First-principles data

crystal	case	theory	remark	Bader charge on Ge at the site of attack [e]	net Bader charge on the departing Se [e]	AIM charge on the attacking hydrogen atom from the reactant molecule [e]	Bader charge on the transferred H atom [e]
glassy GeSe	reaction Ge-Se + H2 → Ge-H + H-Se of one molecule with one Ge-Se bond, at one 2.4 Å bond picked as typical, with the attacked Ge bonded to 2 Se and 2 Ge, and the leaving Se to 2 Ge at an angle of 96° to the bond, with the molecule beside it, before it reacts	r²SCAN+rVV10	a learned potential made the glass	0.44	-0.52	-0.01	-0.03